TaON(100) covered by BiGaO₃(001) by r2SCAN+rVV10 with HSE06 band edges → valence band offset (BiGaO₃ relative to TaON) 0.426 eV, conduction band offset (BiGaO₃ relative to TaON) 0.289 eV